When Li2HgGeS2Se2 (Fmm2) (+2% isotropic strain within the (001) plane) is calculated with r2SCAN, the mean electron mass is 0.19 m_e.
We ran r2SCAN on B5PAs3Sb (R3m) and found that its mean electron mass is 0.31 m_e.
When AlGeTaO6 (P42nm) (+2% axial strain in the [001] direction) is calculated with BEEF-vdW, the mean electron mass is 0.75 m_e.
We ran SCAN on huanzalaite (magnesium tungstate) (-0.5% axial strain in the [010] direction) and found that its mean electron mass is 2.32 m_e.
When C6H14N4O4Se2 (P-1) is calculated with r²SCAN+D3(BJ)-ATM (remark: doubtful), the mean electron mass is 3.53 m_e.
We ran r²SCAN+rVV10 on C12H36Cl12O6S6Tc3 (P-1) (P = 3 GPa) (remark: doubtful) and found that its mean electron mass is 4.62 m_e.
We ran r²SCAN+D3(BJ) on C14H14N4O6 (P-1) and found that its mean electron mass is 4.32 m_e.
We ran HSE06 on Pb5MgSeTe5 (P3m1) and found that its mean electron mass is 0.22 m_e.
We ran r2SCAN on LiNbO3-type zinc metagermanate (R3c) and found that its mean electron mass is 0.25 m_e.
We ran SCAN+rVV10 on PbSn2Se2Te (P3m1) and found that its mean electron mass is 0.41 m_e.
We ran MN12-SX on Pb2I3Br (P-3m1) (in the unit cell of Ba2I3Br) and found that its mean electron mass is 0.59 m_e.
When InB3N4 (Amm2) (-0.75% isotropic strain within the (010) plane) is calculated with HSE06 (remark: doubtful: two programs disagree under PBEsol), the mean electron mass is 0.84 m_e.
When pyrite-type GeN2 (Pa-3) (-1% axial strain in the [111] direction) is calculated with r2SCAN (remark: doubtful), the mean electron mass is 0.52 m_e.
We ran LDA on CTe2 (carbon ditelluride) (Pbcn) (remark: doubtful) and found that its mean electron mass is 0.67 m_e.
When Ca4TaNbO9 (P3c1) is calculated with r2SCAN, the mean electron mass is 3.33 m_e.
When Rb4K8SbAsBi2 (Imm2) (at 4 GPa) is calculated with PBEsol, the mean electron mass is 0.13 m_e.